Computed values

formula	symmetry	case	theory	remark	result
Au5Ag2In6Sb2	P1	Ge incorporated on the In sublattice (site 4 of 6), 1 in 12	MACE-MPA-0 (machine-learned potential)	-	substitution energy E_sub 0.6 eV
Pt8PdAl2	P-1	neutral missing Pt atom (site 4 of 4), 33-atom cell, from the pure elements	PET-OMat-S (machine-learned potential)	-	formation energy E_f 1.2 eV
V2W3CN4	P3m1	neutral W vacancy (site 3 of 3), 40-atom cell, from the pure elements	r2SCAN+SOC	doubtful: it includes the strain energy of another functional's geometry	formation energy E_f -1.7 eV
MgCdS2	Pmc21	(110) surface, 14.1 Å film	PBEsol	-	conduction band minimum below the vacuum level 4.1 eV
Rb2AuCuTe2	-	(100) film, about 8 Å thick (on the ordered crystal's own axes), with Cs for the outermost Rb	r2SCAN	-	ionization potential (IP) 3.0 eV
Cs2SrMnBr6	P-3m1	neutral native Br interstitial, 30-atom cell, from the pure elements	PET-OMat-S (machine-learned potential)	-	formation energy E_f -0.4 eV
Co2PdNi	P-6m2	-	r2SCAN	-	electronic density of states near the Fermi level (within about 0.4 eV) 0.945 states/eV per atom; spin polarization near EF -69.26 %; maximum local spin moment 2.080 Bohr magnetons
LaPdZnGa2	I-4m2	(100) face, 6.5 Å film	HSE12s	-	work function 3.6 eV
VMoSi2Ge2	Aem2	-	PET-OMat-S (machine-learned potential)	-	isotropic shear modulus μ (Hill approximation) 124.8 GPa; polycrystalline Young's modulus (Hill) 298.0 GPa; largest normal-mode wavenumber at the simulation cell's Brillouin-zone center 332.1 1/cm; E_mix (ref. VMoGe4 and VMoSi4, both Cmme) 35.96 meV per atom; Poisson's ratio (Voigt–Reuss–Hill average) 0.193; vL (polycrystal) 6.948 km s⁻¹
MgGaAlSeS2Te	P1	-	PET-OMat-S (machine-learned potential)	-	bulk modulus K 35 GPa
Pb4SnSe2STe2	Amm2	-	r2SCAN	-	density 7.450 g/cm^3; average nearest-neighbor distance 2.977 Å; a-axis lattice constant 6.291 Å; unit-cell parameter b 6.292 Å; c-axis length 31.37 Å; Se–neighbour distance averaged over the 6 closest atoms 3.122 Å
Zr4AuAg	P4/mmm	(110) face, 6.9 Å film	HSE06	doubtful: it includes the strain energy of another functional's geometry	surface energy γ 1.9 J m-2
BaSbO2Cl	Cmcm	(100) face, 8.7 Å film	HSE06	-	average nearest-neighbor distance 2.378 Å; slab thickness between the outermost nuclei 8.375 Å; shortest interatomic contact 1.965 Å
Y2ZrInO	P4/mmm	neutral missing Zr atom, 30-atom cell	optB88-vdW	-	electronic density of states near the Fermi level (within about 0.4 eV) 0.684 states/eV per atom
SnAsSe3	P63mc	sheet, 3 layers	r2SCAN	-	work function 5.1 eV
1T-tantalum ditelluride	P-3m1	sheet, 1 layer	rVV10	-	cleavage energy Ecl 0.5 J m-2
RbScO2	I-42d	(110) surface, 4.2 Å film	HSE06	-	theoretical E_gap 3.7 eV
TaRu3Si2	P4/mmm	-	r2SCAN	-	theoretical E_gap 0.0 eV
Au4Bi4O4SeS3	Imm2	-	r2SCAN	-	density 10.30 g/cm^3; average nearest-neighbor distance 2.377 Å; a-axis lattice constant 5.656 Å; unit-cell parameter b 5.681 Å; c-axis length 18.69 Å; S–neighbour distance averaged over the 2 closest atoms 2.391 Å
Y4Ag	I4/m	neutral native Y interstitial, 25-atom cell, Ag-rich	r2SCAN+SOC	doubtful: it includes the strain energy of another functional's geometry	formation energy E_f 2.4 eV
Mg6VZnO8	P4/mmm	-	r2SCAN	-	maximum local spin moment 2.365 Bohr magnetons
KScSe2	R3m	(11-20) face, 9.8 Å film	HSE06	-	theoretical E_gap 2.4 eV
HfAuCuIn	F-43m	(110) surface, 4.6 Å film	optB88-vdW	-	theoretical E_gap 0.0 eV
CoNiAl2	P4/mmm	-	rVV10	-	electronic density of states near the Fermi level (within about 0.4 eV) 0.488 states/eV per atom; spin polarization near EF 13.57 %; maximum local spin moment 0.544 Bohr magnetons; magnetocrystalline anisotropy energy E_MCA (positive favors an easy axis) -0.001 meV per atom; E_MCA/V (easy axis positive) -0.007 MJ/m³; orbital contribution to the magnetic moment of the most magnetic element 0.017 Bohr magnetons
Ir2CoGe4	-	(110) film, about 10 Å thick (on the ordered crystal's own axes), with Si for the outermost Ge	r2SCAN	-	work function 4.9 eV
Fe6Co2N	I4/mmm	-	HSE06	-	theoretical E_gap 0.0 eV
IrRhZnAl	F-43m	(110) face, 4.2 Å film	r2SCAN+SOC	-	work function 4.9 eV
Pt7Cu5	C2/m	(010) face, 12.1 Å film	HSEsol	-	theoretical E_gap 0.0 eV
CoFCl	P21/m	sheet, 2 layers	sX-LDA	-	maximum local spin moment 2.828 Bohr magnetons
La2Cu3Ga6	P31m	neutral antisite Cu on the Ga sublattice (3-fold site), 33-atom cell	PBEsol	-	electronic density of states near the Fermi level (within about 0.4 eV) 0.529 states/eV per atom
Hf3Ti3VN7	R3m	-	r2SCAN+D3(BJ)-ATM+SOC	doubtful: it includes the strain energy of another functional's geometry	E_form -1.8 eV atom⁻¹
Cu2SnP2	P-3m1	-	PBEsol	-	electronic density of states near the Fermi level (within about 0.2 eV) 0.435 states/eV per atom